reaction TaCp2(NH)* → TaCp2N* + H* on N-terminated ε-TaN(10-11); harmonic transition-state theory on RPBE//rev-vdW-DF2 (remark: an adsorbate's ring lies on the surface, and has nearly left its metal); log₁₀(k_−1/s⁻¹), reverse step, per site with θ = 1 for each reacting adsorbate, T = 300 °C: -6.9
acid dissociation [Au(C2H9N2)(OH)]⁺ ⇌ [Au(C2H8N2)(OH)] + H⁺ in water, ligand, in any protonation state: ethylenediamine; PBE0-D3(BJ)/SMD//B3LYP-D4 with 12 explicit outer waters (remark: the same calculation in ωB97M-V/SMD missed its lab check; the method's mean absolute error on like measurements is 2.2 log units); dissociation constant (pKa, 25 °C): 8.2
the reactant complex of the gas-phase silylation NiCl2 + SiH2Cl2 → Ni(SiHCl2)Cl + HCl, triplet; ωB97X-D3(BJ); H-Cl internuclear distance for the bond formed in going from reactants to products: 3.00 Å; MBO(H–Cl) for the bond formed during the reaction: 0.00
amorphous Ga-Zn-O with Ga:Zn = 5:1, O atom (neighbours Ga at 1.91 Å (which has 4 O), Ga at 1.93 Å (5 O), Ga at 1.99 Å (5 O)), defect-free, melt-quenched sample 2, broadened by 1 eV, energy scale aligned to the experimental peak of ZnO; r2SCAN with half a core hole (remark: such values missed their lab check; a learned potential made the glass); O K-edge onset energy (σ = 0.25 Mb): 532.30 eV; O K-edge XAS intensity-weighted average energy (IWAE, 528–548 eV): 539.59 eV; position of the 1st of 3 absorption peaks at the O K edge: 534.2 eV; position of the 2nd of 3 oxygen K-edge absorption peaks: 541.2 eV; energy position of peak 3 of 3 in the O K-edge absorption spectrum: 547.3 eV
Br-terminated Si(100)-(2×1) (one Br per dimer atom), recoil ejection of SiBr from the surface, center-of-mass impulse on SiBr along the outward normal, with its Si atom 2.10 Å below the highest atom and 3 Si-Si bonds to the substrate, cell area 1.18 nm², T = 0 K; HSE06 on r2SCAN geometries (remark: the same calculation in r2SCAN missed its lab check on differences between elements' cohesive energies); unrelaxed removal energy of neutral SiBr (all atoms fixed): 6.19 eV
α-quartz SiO2(0001) with 9.7 geminal silanols per nm², band of the O-H stretch of hydrogen-bonded OH bonded to Si (3 modes per cell) at the reacting site after the step O-H* + HfCl4 → O-HfCl3* + HCl, 1.4 nm² cell; r2SCAN+rVV10 (remark: such values missed their lab check in r2SCAN+rVV10; the product may have lower forms); minimum harmonic wavenumber among the band's modes: 3345 cm⁻¹; ν̃_harm of the band's highest-wavenumber component: 3365 cm⁻¹
amorphous In-Ga-Zn oxide (In:Ga:Zn = 1:4:1), O atom (bonded to 3 Ga; to 2 Ga without the defect; 2.34 Å from the defect) at interstitial H (charge -1; as H on metal; nearest metals Ga at 1.6 Å, Ga at 1.6 Å, Ga at 2.5 Å, Ga at 3.1 Å and Ga at 3.3 Å); r2SCAN (remark: not checked against measurements; a learned potential made the glass; usually not the lowest form at this charge; includes a lasting rearrangement of the glass; without the cell's charged background, about 0.2 eV higher per unit of positive charge; with the core hole its sign may differ); initial-state contribution to the O 1s binding energy shift from the average over O atoms in the defect-free film: -0.30 eV; initial-state chemical shift of the O 1s XPS binding energy from the same atom's defect-free value: 0.16 eV
amorphous In-Ga-O with In:Ga = 2:1, O atom (bonded to 2 In and 1 Ga; 3.12 Å from the defect) at interstitial H (charge -1; as H on metal; nearest metals In at 1.9 Å, In at 2.3 Å, Ga at 3.0 Å, Ga at 3.1 Å and In at 3.2 Å); r2SCAN (remark: not checked against measurements; a learned potential made the glass; usually not the lowest form at this charge; without the cell's charged background, about 0.2 eV higher per unit of positive charge; with the core hole its sign may differ); initial-state contribution to the O 1s binding energy shift from the average over O atoms in the defect-free film: -0.47 eV; initial-state chemical shift of the O 1s XPS binding energy from the same atom's defect-free value: -0.05 eV
Wulff-shaped particle of rock salt (Fm-3m) ZnO, Δμ(H2O) = -1.5 eV vs. the isolated molecule at 0 K, from bulk and surface energy terms alone; PBEsol on r2SCAN+rVV10 geometries (remark: the same calculation in r2SCAN+rVV10 missed its lab check; rough under about 2 nm); equivalent sphere diameter below which it is more stable than the wurtzite (P63mc) phase (at that phase's density): 1.6 nm
Ti5Si3 (pentatitanium trisilicide) [P63/mcm], rhodium interstitial; r2SCAN (remark: not checked against measurements); heat of solution of Rh from bulk rhodium: 0.26 eV
HfAu3 [Pmmn], with b the longer of the a and b axes; RPBE + Boltzmann transport (remark: the same calculation in r2SCAN missed its lab check); a-axis electron mean free path at 295 K, ρλ/ρph: 6.86 nm; b-axis electron mean free path at 295 K, ρλ/ρph: 6.15 nm; electron mean free path in the c direction at 295 K, as the ρλ product over the electron-phonon resistivity: 6.07 nm; electron mean free path along [100], weighted by contribution to the current, at 295 K: 7.24 nm; current-weighted electron mean free path along the b axis at 295 K: 6.85 nm; current-weighted electron mean free path along the c axis at 295 K: 6.46 nm
ZrB2 (zirconium boride) [P6/mmm], beryllium substitutional on zirconium; r2SCAN (remark: not checked against measurements; may not be converged with the cell's size); solution energy of Be relative to bulk Be and bulk Zr: 4.50 eV
gaseous Se(SiMe3)Cl, name: chloro(trimethylsilyl)selenium; binary-encounter-Bethe (BEB) theory on G0W0 levels//ωB97X-D3(BJ) (remark: not checked against measurements); total electron-impact ionization cross section at 10 eV: 0.297 Å²; total electron-impact ionization cross section at 12 eV: 1.18 Å²; total electron-impact ionization cross section at 15 eV: 3.69 Å²; total electron-impact ionization cross section at 20 eV: 8.89 Å²; total electron-impact ionization cross section at 30 eV: 15.7 Å²; total electron-impact ionization cross section at 50 eV: 20.5 Å²
O in fcc Cu: grain-boundary diffusion, Σ9 (114)[1-10] symmetric tilt; PBEsol (remark: the same calculation in r2SCAN missed its lab check); Q = E_f + Em along [1-10] (E_f = 0 if no defect must form): 0.46 eV; Q = E_f + Em along [22-1] (E_f = 0 if no defect must form): 1.08 eV; minimum activation energy over directions, referenced to bulk diffusion: -0.12 eV; activation enthalpy of s·δ·Dgb relative to volume diffusion, lowest-energy direction: -0.82 eV
free-standing single-layer hexagonal BN, one impact of a neutral 5 eV Cl atom, incident along the normal, on a line that passes 0.71 Å from B at the top and 0.73 Å from N at the top, slab at 0 K, at the moment of the greatest force on the projectile; PBEsol on r2SCAN geometries (remark: not checked against measurements; one trajectory, not a mean); potential energy relative to the slab at rest and the projectile at infinity: 2.14 eV
reaction Ru(hfac)2(CO)2* → Ru(hfac)(CO)2* + hfac* on Ru(0001) precovered with 5.0 H per nm², 1.59 nm² cell, hfac: hexafluoroacetylacetonate; r2SCAN+rVV10//rev-vdW-DF2 (remark: the same calculation in rev-vdW-DF2 missed its lab check on clean surfaces' barriers; the search may have missed a lower arrangement of the layer; any barrier to entering the layer is left out; DFT didn't follow the whole path); ETS relative to the gas-phase reactant: -3.30 eV
elementary step H2O(ads) + I(ads) → HI(ads) + OH(ads) on the Al-terminated (100) surface of NiAl; optB88-vdW//rev-vdW-DF2 (remark: not checked against measurements); reaction energy with each species adsorbed separately: 0.80 eV
unmodified gold (111), ordered monolayer of the phosphonic acid C2H7O3P (R-PO(OH)2 → RPO3H* + ½ H2, R = ethyl), molecules packed at 3.92 per nm², 2 to a cell; rev-vdW-DF2 (remark: this kind of calculation missed its lab check; such changes were mostly too negative; without the herringbone reconstruction); coating-induced work function change: -0.75 eV
gaseous Te(vinyl)Cl, name: chloro(vinyl)tellurium; binary-encounter-Bethe (BEB) theory on G0W0 levels//ωB97X-D3(BJ) (remark: not checked against measurements); Maxwellian electron-impact ionization rate coefficient at Te = 2 eV: 7.8e-16 m³/s; Maxwellian electron-impact ionization rate coefficient at Te = 3 eV: 4.9e-15 m³/s; Maxwellian electron-impact ionization rate coefficient at Te = 5 eV: 2.6e-14 m³/s; Maxwellian electron-impact ionization rate coefficient at Te = 10 eV: 1.2e-13 m³/s
reaction of H3PO4 with Cd(OH)(H2O)2–SeH (model compound for CdSe) that cleaves the Cd–Se linkage in aqueous solution, adduct-free direct pathway, 1 M etchant, 3 added explicit waters; ωB97M-V/C-PCM//B3LYP-D4 (remark: this method missed its lab check; the metal has fewer neighbors than in many solids, so may react far more easily than its film; the metal may hold too few waters; ωB97M-V's barriers on metals are below measured ones); overall free-energy barrier ΔG‡ (25 °C, largest climb from the reactants or any earlier minimum, even an off-pathway one): 49.2 kJ/mol; base-10 logarithm of the per-bond Eyring rate in s⁻¹ at 25 °C and an etchant concentration of 1 mol L⁻¹: 4.2
the reaction RhCl(CO)2* → RhCl(CO)* + CO* on Rh(211) precovered with 5.6 Cl per nm², 1.07 nm² cell; harmonic transition-state theory on rev-vdW-DF2 (remark: this method missed its lab check on clean surfaces' barriers; the layer rearranges into a higher form than its reference, and a lower one may exist; any barrier to entering the layer is left out; may be too fast, as any rise to the separated fragments isn't counted); common logarithm of the reaction probability per surface collision from the gas phase at 300 °C, layer blocking not included: 0.0
[Hf(C3H2O4)2(OH)2]2- (solvent: water), octahedral, singlet, ligand bound by 4 carboxyl O; ligand, in any protonation state: malonate; B3LYP-D4/C-PCM with no outer waters; highest vibrational wavenumber in the harmonic approximation: 3850 cm⁻¹
step Al(CH3)2* + ZrF4* → Al(CH3)2F* + ZrF3* on ZrAl3(110) (D0_23 structure, Al-terminated); RPBE//rev-vdW-DF2 (remark: this method puts whole depositions too far uphill); reaction energy with each species adsorbed separately: 0.29 eV
TiB2 (titanium diboride) [P6/mmm], iridium diffusing by the vacancy mechanism, substitutional on the Ti site, paired with V_Ti; optB86b-vdW on r2SCAN geometries (remark: the same calculation in r2SCAN missed its lab check; may not be converged with the cell's size); Ea for diffusion at constant cv: 4.67 eV
MoN [Pnma], Y migration by the vacancy mechanism, on Mo's site, paired with a vacancy of Mo, axes b < c < a, rich limits set by the pure elements or spontaneous vacancies, ignoring other compounds; RPBE on r2SCAN geometries (remark: the same calculation in r2SCAN missed its lab check; the perfect host can distort, which makes this less sure; a structure wasn't relaxed in its final electronic state; diffusion in real samples may be far faster); Mo-rich activation energy for diffusion via equilibrium vacancies: 2.93 eV; N-rich activation energy for diffusion via equilibrium vacancies: 2.49 eV
NF3 adsorbed on chlorinated rutile TiO2(110), with 2.6 terminal Cl and 2.6 bridging Cl per nm², coverage 0.87 per nm², intact; r2SCAN+rVV10; surface deformation energy: 0.03 eV; adsorbate preparation energy: 0.08 eV; ΔE_int of the deformed adsorbate and slab: -0.61 eV; nonlocal dispersion contribution to the adsorption energy: -0.26 eV; ΔZPE_ads: 0.03 eV; highest harmonic wavenumber of the adsorbate: 1075 cm⁻¹
amorphous Ga-Zn-O with Ga:Zn = 1:5, O atom (neighbours Ga at 1.83 Å (which has 4 O), Zn at 1.90 Å (4 O), Zn at 2.09 Å (3 O); 2.58 Å from the defect) at an O vacancy with one H 2.1 Å away (charge -1; as H on metal; the missing O was bonded to 1 Ga and 2 Zn; the metals nearest to the vacant site are Ga at 1.4 Å, Zn at 1.7 Å, Zn at 1.7 Å, Zn at 2.9 Å and Ga at 3.2 Å); LAK ΔSCF on r2SCAN geometries (remark: not checked against measurements; a learned potential made the glass; metals trap two of the electrons, and in HSE06 such forms are almost never as stable as charge +1; without the cell's charged background, about 0.2 eV higher per unit of positive charge); core-electron binding energy shift ΔCEBE of O 1s from the O mean in the defect-free film: -0.58 eV
a-Ga2O3, O atom (neighbours Ga at 1.92 Å (which has 4 O), Ga at 2.00 Å (4 O), Ga at 2.01 Å (5 O), Ga at 2.34 Å (5 O); 2.07 Å from the defect) at an O vacancy (charge +2; the missing O was bonded to 3 Ga; nearest metals Ga at 1.7 Å, Ga at 2.1 Å, Ga at 2.8 Å, Ga at 3.1 Å and Ga at 3.6 Å), 1 eV broadening applied, energy calibrant: measured ZnO peak; r2SCAN with half a core hole (remark: such values missed their lab check; a learned potential made the glass; includes a lasting rearrangement of the glass); O K-edge onset energy (σ = 0.25 Mb): 532.68 eV; O K-edge XAS intensity-weighted average energy (IWAE, 528–548 eV): 538.68 eV; position of the 1st of 2 absorption peaks at the O K edge: 534.3 eV; position of the 2nd of 2 oxygen K-edge absorption peaks: 538.7 eV
GaN (gallium mononitride), cadmium–cadmium defect pair (Cd_{Ga}–Cd_{Ga}), charge +1, spin 3/2, about C1 symmetry, nucleus: Ga with 4 N at 1.94 Å, 5.18 Å from the atom with the most spin; PBEsol on HSE06 geometries (remark: the isotropic part lacks core polarization); Fermi contact term for ⁶⁹Ga: -13.5 MHz; Ga-69 dipolar hyperfine constant A_dip (A∥ = A_iso + 2A_dip): 0.40 MHz
Al8Mo3 [C2/m], interstitial O next to a vacancy of Al, vacancy on the 4i Al site whose nearest neighbor is Al at 2.68 Å, cell with β = 101°; RPBE (remark: not checked against measurements); E_f − E_f,min for O sites, Al-rich limit bounded by zero native defect formation energy: 2.88 eV; E_f − E_f,min for O sites, Mo-rich limit bounded by zero native defect formation energy: 0.49 eV; relative formation energy of O (most stable site = 0) at chemical potentials midway between the two limits: 1.25 eV
Ni2Si (dinickel silicide) [Pnma], indium diffusing by the vacancy mechanism, substitutional on the Ni site, paired with a Ni vacancy, b < a < c setting; r2SCAN (remark: this method missed its lab check); Ea for diffusion at constant cv: 1.03 eV
monoclinic HfO2 [P21/c], C on O's site next to Ti on Hf's site, charge -1, spin 1/2, on the O site with 4 Hf at a mean 2.20 Å, about C1 symmetry, nucleus: O with 3 Hf at 2.09 to 2.22 Å and 1 Ti at 2.36 Å, 2.64 Å from the atom with the most spin; r2SCAN on HSE06 geometries (remark: this charge is never the stable one); ¹⁷O quadrupole coupling constant: -1.14 MHz; net spin within the atom's Voronoi cell: 0.027 electrons